heavily Cd-doped GaAlAs2 (P-4m2) with 6.25% substitution on the Al sublattice (6.8×10²⁰ cm⁻³) (periodically doped ordered alloy, neutral impurities, r2SCAN cell parameters from before doping, excluding SOC) was studied in TASK on r2SCAN geometries (remark: the same calculation in HSE06 missed its lab check), where its c-axis optical mass m*_opt (undoped host, rigid bands, same hole concentration) equals 0.475 m₀ and its m*_opt ⊥ c (rigid-band model of the undoped host at the same hole density) equals 0.480 m₀.
fluorine-doped rutile GeO2 (P42/mnm), 3.12% O-site substitution, 2.2×10²¹ cm⁻³ (periodic dopants in the neutral charge state, lattice vectors of the r2SCAN-relaxed undoped host, spin-orbit effects omitted) was studied in DFT (r2SCAN) (remark: the same calculation in HSE06 missed its lab check), where its cc component of the optical mass tensor for undoped host bands rigidly filled to the same electron density equals 0.492 m₀ and its m*_opt ⊥ c (undoped host, rigid bands, same n) equals 0.597 m₀.
InN (P63mc) with Sn on 2.78% of the In sites (8.9×10²⁰ cm⁻³) (periodic array of neutral dopants, at the undoped r2SCAN lattice, no spin-orbit coupling) was studied in HSE06 on r2SCAN geometries (remark: this method missed its lab check), where its cc component of the optical mass tensor for undoped host bands rigidly filled to the same electron density equals 0.361 m₀ and its m*_opt ⊥ c (undoped host, rigid bands, same n) equals 0.396 m₀.
Within r2SCAN on r2SCAN+rVV10 geometries, heavily Cd-doped γ-InSe (R3m), [Cd] = 3.4×10²⁰ cm⁻³ (2% of In sites) (bulk layered crystal, periodic neutral dopants, site beside 3 Se and 1 In (upper half of its layer, along z), undoped r2SCAN+rVV10 lattice, site symmetry 3m, no SOC) (remark: the same calculation in HSE06 missed its lab check; another form is close in energy, and other methods may prefer it) is found to have a c-axis optical mass m*_opt (undoped host, rigid bands, same hole concentration) of 0.212 m₀ and a m*_opt ⊥ c (rigid-band model of the undoped host at the same hole density) of 1.41 m₀.
2H-MoSe2 (P63/mmc) doped on the Se site to I/(I + Se) = 6.25% (2.0×10²¹ cm⁻³) (non-SOC calculation, bulk layered phase, ordered array of charge-neutral dopants, undoped lattice constants from r2SCAN+rVV10) was studied in TASK on r2SCAN+rVV10 geometries (remark: the same calculation in HSE06 missed its lab check), where its cc component of the optical mass tensor for undoped host bands rigidly filled to the same electron density equals 1.29 m₀ and its m*_opt ⊥ c (undoped host, rigid bands, same n) equals 0.747 m₀.